Computed values

[r2SCAN+U+rVV10] (111) In3CrO6 surface (Ia-3): semilocal ionisation energy = 6.42 eV, semilocal electron affinity = 4.32 eV